First-principles data

## O vacancy plus added NH near the interface between amorphous Al2O3 and the amorphous InGaZnO4 beneath it, 6.4 Å into the amorphous InGaZnO4 from interface 1
r2SCAN results
remark: one site in one model; the passivant doesn't stay bonded at the defect; this method missed its lab check
O-H bond length (charge state +4): 0.977 Å
harmonic O-H stretch wavenumber (charge state +4): 3524 cm-1
anharmonic O-H stretch wavenumber (charge state +4): 3304 cm-1
harmonic O-D stretch wavenumber (charge state +4): 2566 cm-1
anharmonic O-D stretch wavenumber (charge state +4): 2449 cm-1

## Sn_Ga with added H near the a-Al2O3/a-InGa3Zn2O8 interface, 2.2 Å into the amorphous InGa3Zn2O8 from interface 1
r2SCAN results
remark: one site in one model; this method missed its lab check
O-H bond length (charge state +2): 0.990 Å
harmonic O-H stretch wavenumber (charge state +2): 3266 cm-1
anharmonic O-H stretch wavenumber (charge state +2): 2973 cm-1
harmonic O-D stretch wavenumber (charge state +2): 2378 cm-1
anharmonic O-D stretch wavenumber (charge state +2): 2224 cm-1

## near-interfacial V_O defect with one H atom added, a-SiO2 on a-InGaZnO4, model #2, 1.3 Å into the amorphous InGaZnO4 from interface 2
r2SCAN results
remark: one site in one model; the passivant doesn't stay bonded at the defect; its depth differs with its charge; this method missed its lab check
O-H bond length (charge state +3): 0.998 Å
harmonic O-H stretch wavenumber (charge state +3): 3068 cm-1
anharmonic O-H stretch wavenumber (charge state +3): 2653 cm-1
harmonic O-D stretch wavenumber (charge state +3): 2234 cm-1
anharmonic O-D stretch wavenumber (charge state +3): 2022 cm-1

## O vacancy plus added NH near the interface between amorphous HfO2 and the amorphous In2O3 beneath it, 2.4 Å into the amorphous In2O3 from interface 1
r2SCAN results
remark: one site in one model; the passivant doesn't stay bonded at the defect; this method missed its lab check
O-H bond length (charge state +4): 0.972 Å
harmonic O-H stretch wavenumber (charge state +4): 3631 cm-1
anharmonic O-H stretch wavenumber (charge state +4): 3441 cm-1
harmonic O-D stretch wavenumber (charge state +4): 2643 cm-1
anharmonic O-D stretch wavenumber (charge state +4): 2542 cm-1

## V_In–3H complex near the a-Al2O3/bixbyite In2O3(001) interface, 3.7 Å into the bixbyite In2O3 from interface 1
r2SCAN results
remark: one site in one model; this method missed its lab check
O-H bond length (charge state 0): 0.970 Å
harmonic O-H stretch wavenumber (charge state 0): 3689 cm-1
anharmonic O-H stretch wavenumber (charge state 0): 3510 cm-1
harmonic O-D stretch wavenumber (charge state 0): 2686 cm-1
anharmonic O-D stretch wavenumber (charge state 0): 2590 cm-1

## V_O with 2 added H near the a-HfO2/a-InGaZn4O7 interface, 0.9 Å into the amorphous InGaZn4O7 from interface 2
r2SCAN results
remark: one site in one model; the passivant doesn't stay bonded at the defect; this method missed its lab check
O-H bond length (charge state +4): 0.976 Å
harmonic O-H stretch wavenumber (charge state +4): 3527 cm-1
anharmonic O-H stretch wavenumber (charge state +4): 3287 cm-1
harmonic O-D stretch wavenumber (charge state +4): 2568 cm-1
anharmonic O-D stretch wavenumber (charge state +4): 2441 cm-1